First-principles data

According to r2SCAN+rVV10, the etch step COF2(g) → COF (on 1 Hf and 1 O) + F (on 2 Hf), with the surface's O-Hf formed, and Hf-O and O-Hf parted (COF2 breaking its C-F bond) on bare amorphous HfO2 (1.19 nm² cell) (remark: one patch of a glass that a learned potential made) has a zero-point correction to the adsorption energy before reaction of 0.05 eV and a zero-point correction to the reaction energy (from the separated reactants to the product) of 0.05 eV. At the r2SCAN+rVV10 level, the etch step Br2(g) → Br (on 1 Ge) + Br (on 1 O) (Br2 breaking its Br-Br bond) on clean rutile-type GeO2(110) (1.07 nm² cell) (remark: sensitive to the slab's thickness) shows a zero-point correction to the adsorption energy before reaction of 0.02 eV and a zero-point correction to the reaction energy (from the separated reactants to the product) of 0.02 eV. At the r2SCAN+rVV10 level, the ligand transfer F* + CCl4 → Cl* + CFCl3, which hands Cl to the added Zr atom (originally bonded to 6 F) on β-ZrF4(100) with one additional formula unit of ZrF4 (1.54 nm² cell) shows a zero-point correction to the adsorption energy before reaction of 0.03 eV and a zero-point correction to the reaction energy (from the separated reactants to the separated products) of 0.03 eV. According to r2SCAN+rVV10, the reaction OH* + N2H4 → NHNH2* + H2O (surface group's replacement) on hydroxylated (0001) surface of hexagonal La2O3 with 10.0 OH groups per nm² (1.20 nm² cell) has a zero-point correction to the adsorption energy before reaction of 0.07 eV and a zero-point correction to the reaction energy (from the separated reactants to the separated products) of -0.08 eV. According to r2SCAN+rVV10, the reaction GeCl4(g) → GeCl3* + Cl* (dissociative adsorption; GeCl3 goes to the Ge atom and Cl to the Sn atom) at the two atoms of one dimer (bare Ge and bare Sn) on otherwise H-saturated Ge(001)(2×1) (2.56 nm² cell) has a zero-point correction to the adsorption energy before reaction of 0.01 eV. At the r2SCAN+rVV10 level, the reaction Al-O-H* + SiMe3(NMe2) → Al-O-SiMe3* + HNMe2 (next cycle's ligand exchange; following O-H* + AlMe3 → O-AlMe2* + CH4 and then O-AlMe2* + H2O → O-AlMe(OH)* + CH4 and then O-AlMe(OH)* + H2O → O-Al(OH)2* + CH4; the grafted Al is bonded to one O and one OH of the surface) on α-cristobalite SiO2(101) with 4.9 single silanols per nm² (1.63 nm² cell) (remark: includes a rearrangement of the surface; the starting surface has a lower form) shows a zero-point correction to the adsorption energy before reaction of -0.01 eV. At the r2SCAN+rVV10 level, the reaction Si3H8(g) → Si3H7* + H* (dissociative adsorption) at facing atoms of two dimer rows (bare Si and bare Si) on clean Si(001)-(2×1) surface (2.36 nm² cell) shows a zero-point correction to the adsorption energy before reaction of 0.02 eV and a zero-point correction to the reaction energy (from the separated reactants to the product) of 0.03 eV. At the r2SCAN+rVV10 level, the reaction Ta(NMe2)5 → Ta(NMe2)4* + NMe2* (dissociative adsorption) on bare Cu(111) facet (0.88 nm² cell) shows a zero-point correction to the adsorption energy before reaction of -0.02 eV and a zero-point correction to the reaction energy (from the separated reactants to the product) of -0.02 eV. According to r2SCAN+rVV10, the reaction O-H* + TaCl5 → O-TaCl4* + HCl (first ligand exchange) on hydroxylated m-ZrO2(-111) with 4.5 bridging OH groups per nm² (1.33 nm² cell) (remark: a more strongly bound state lies off this path) has a zero-point correction to the adsorption energy before reaction of 0.00 eV. According to r2SCAN+rVV10, the ligand transfer F* + Hhfac → hfac* + HF, which hands hfac to a top Li atom (originally bonded to 5 F) on LiF(100) slab (1.18 nm² cell) has a zero-point correction to the adsorption energy before reaction of 0 eV. At the r2SCAN+rVV10 level, the etch step (*N)2SiF2 + Cl(g) → (*N)SiClF2 + *N• (Cl• breaking the Si-N back bond, from the Si side; once the site has reacted with 1 HF) on amorphous Si3N4 with 4.3 F and 4.3 NH per nm² (at a site where one Si atom starts bonded to F at 1.58, F at 1.58, N at 1.73, N at 1.74 Å, 1.16 nm² cell) (remark: one patch of a glass that a learned potential made; one site of one small amorphous model; the surface is metastable, as it has a lower form; without the halogen atom's spin-orbit coupling) shows a zero-point correction to the adsorption energy before reaction of 0.02 eV. At the r2SCAN+rVV10 level, the reaction Cr(CO)6 → Cr(CO)5* + CO (neutral ligand's displacement) on hydroxylated α-Al2O3(0001) with 15.3 bridging OH/nm² (1.37 nm² cell) shows a zero-point correction to the adsorption energy before reaction of 0.01 eV and a zero-point correction to the reaction energy (from the separated reactants to the separated products) of -0.08 eV. At the r2SCAN+rVV10 level, the etch step F2(g) → F (on a further Ge) + F (on a further Si), with the surface's Ge-Si parted (the first reaction of F2 near the Si-Ge back bond of (*Ge)SiF3; once the site has reacted with 2 F2) on (100)-(2×1) Si0.5Ge0.5 with one F on each dimer atom (near the site: one Ge atom starts bonded to Si at 2.36, Ge at 2.43, Ge at 2.44, Ge at 2.45 Å, 1.22 nm² cell) (remark: one random arrangement of the alloy) shows a zero-point correction to the adsorption energy before reaction of 0.02 eV and a zero-point correction to the reaction energy (from the separated reactants to the product) of 0.06 eV. At the r2SCAN+rVV10 level, the reaction CBr4(g) → CBr3* + Br* (dissociative adsorption; CBr3 goes to the Al atom and Br to the N atom) at two bonded surface atoms (bare Al and bare N) on clean AlN(10-10) (1.23 nm² cell) shows a zero-point correction to the adsorption energy before reaction of 0.01 eV. At the r2SCAN+rVV10 level, the reaction Ta(NMe2)5 → Ta(NMe2)4* + NMe2* (dissociative adsorption) on bare Rh(111) facet (0.99 nm² cell) (remark: r2SCAN+rVV10's magnetism here may be an artefact) shows a zero-point correction to the adsorption energy before reaction of -0.03 eV and a zero-point correction to the reaction energy (from the separated reactants to the product) of -0.08 eV. According to r2SCAN+rVV10, the etch step *TiCl3 + HCl(g) → *TiCl3-Cl + H (on 1 Cl) (HCl splitting its H-Cl bond; once the site has reacted with 3 HCl) on clean anatase TiO2(001) (1.28 nm² cell) (remark: the surface is metastable, as it has a lower form) has a zero-point correction to the adsorption energy before reaction of 0.07 eV.